monoclinic TiTaS2Te2 (space group C2/m), nanosheet, 1-layer slab / r²SCAN+rVV10 / calculated bandgap energy: 0.00 eV
hexagonal MoP (space group P6_3/mmc), (11-20) face, 4.8 Å thick layer / PBEsol / DOS near EF (about ±0.2 eV): 0.658 states/eV per atom
beta-Si3N4, neutral vacant N site (VN) (site 1 of 2), 42-atom supercell, Si-rich conditions / r2SCAN / formation energy: 4.03 eV
trigonal ScCu2InO4 (space group P-3m1) / MACE-MPA-0 (machine-learned potential) / K0: 123 GPa
monoclinic Li2Sb2Se3S (space group Pm) / PET-OMat-S (machine-learned potential) / highest zone-center phonon frequency of the computed cell: 223.1 cm-1
YAuPb (space group F-43m), neutral Au-on-Y antisite, 24-atom cell, from the pure elements / r2SCAN / formation energy: 3.77 eV
quartz (SiO2) (space group P3_221), (0001) face, 7.3 Å thick layer / PBEsol / ionization potential: 8.51 eV; vs measured: SiO2 (amorphous): ionisation energy 9.4 eV
Hf2ZrS6 (space group C2/m) / GLLB-SC (remark: doubtful) / conduction-band effective mass: 0.66 m₀
trigonal ordered Si1.5Sn0.5C (space group P321) / PBEsol / longitudinal wave velocity of the polycrystalline aggregate: 7.738 km s⁻¹ / S-wave velocity of the polycrystalline material: 4.607 km s⁻¹ / Debye temperature from elastic constants: 623.0 K
trigonal SnSi5C6 (space group P3m1), B-for-C substitution (BC) (site 6 of 6), 1/24 substitution / SCAN (remark: doubtful) / total spin moment per cell: 0.249 Bohr magnetons / maximum local spin moment: 0.038 Bohr magnetons
hexagonal Zn3SSe2 (space group P6_3mc), I-for-Se substitution (ISe) (site 1 of 2), 8.33% I substitution / PBE / unit-cell parameter a: 4.021 Å / lattice parameter c: 19.87 Å / average bond length at the dopant site (4 nearest neighbors): 2.850 Å / relative variation of the volume per atom: 3.289 %
trigonal NbMoSSe3 (space group P3m1), As-for-S substitution (AsS), 1/4 substitution / r²SCAN+D3(BJ) / energy of substitution: 2.18 eV
rhombohedral Al3GaSbAs3 (space group R3m) / PET-OMAD-S (machine-learned potential) / formation energy: -0.31 eV/atom
phenacite-type Ge3N4, (0001) face, 6.2 Å thick layer / HSE06+D3(BJ) / electron affinity: 4.84 eV
rhombohedral GaSc3O6 (space group R-3), neutral vacant Sc site (VSc) (site 1 of 2), cell size N_atoms = 40 / r2SCAN / calculated widest DOS gap near the Fermi level EF: 4.400 eV / calculated occupied-unoccupied gap: 0.000 eV
tetragonal In2GaAlN4 (space group I-4) / HSE06@PBE / calculated widest DOS gap near the Fermi level EF: 1.870 eV / calculated occupied-unoccupied gap: 1.870 eV